First-principles data

Li4Ag2ZnSn (space group R3m, rhombohedral) by revTPSS -> density of states within about 0.2 eV of the Fermi level 0.270 states/eV per atom
InGaAlAs3 (space group Cm, monoclinic) by PBE (remark: doubtful: the gap is so narrow that the bands may be inverted) -> mean electron effective mass 0.03 electron masses
KBaSnNbO6 (space group F-43m, cubic) by LDA -> calculated band gap 3.12 eV
SnS2, 2D form, under an in-plane biaxial strain of +3% by LDA -> electron affinity 5.55 eV
In2GaSb3 (space group Imm2, orthorhombic) by PBE+D3 -> formation energy -0.13 eV per atom
Pb6SnSe7 (space group I4/mmm, tetragonal) by PET-OMat-S (machine-learned potential) -> formation energy -0.55 eV per atom
ordered PdNiSi0.5Ge1.5 (space group Pm, monoclinic), +2.4% (001) biaxial strain by MACE-MPA-0 (machine-learned potential) -> volume 14.9 Å³ per atom
ordered AlP0.5As0.25Sb0.25 (space group Pmm2, orthorhombic) by LDA -> calculated band gap 0.46 eV
In2GaAl3N6 (space group Cm, monoclinic), shear strain of +3% between the [100] and [010] directions by PBE+D3 (remark: doubtful) -> hole mass (harmonic mean over directions) 1.133 m_e
ordered Ga0.5Al0.5N (space group P3m1, trigonal) by GW (G₀W₀@PBE) -> calculated band gap 4.26 eV
WVN2 (space group P-3m1) by r2SCAN (remark: doubtful: it includes the strain energy of another functional's geometry) -> formation energy -0.79 eV per atom
YInAl2N4 (space group Pmm2, orthorhombic) by PBEsol -> hole mass (harmonic mean over directions) 0.373 m_e
PbSb2Te4 (space group R-3m), +4.5% biaxial strain in the (0001) plane, other dimensions held by optB88-vdW -> calculated band gap 0.33 eV
ZrTaC2 (space group R-3m) by PBEsol -> volume 11.7 Å³ per atom
Ga2AlN3 (space group Immm, orthorhombic), uniaxial strain ε = -3% along [100] by PBEsol -> energy relative to the unstrained cell 12.03 meV/atom, uniaxial stress, positive in tension -14.59 GPa
ReTe2 (space group Pa-3, cubic) by revPBE (remark: doubtful: it includes the strain energy of another functional's geometry) -> formation energy 0.27 eV per atom